| crystal | symmetry | system | functional | remark | ΔEf [eV] |
|---|---|---|---|---|---|
| monoclinic GeC (germanium carbide) | P2/m | neutral germanium vacancy defect (VGe) (site 2 of 2), 32-atom simulation cell, Ge-rich chemical potentials | MACE-MPA-0+D3(BJ) (machine-learned potential) | doubtful: the cell, or its vacuum, may be too small for this result | 2.10 |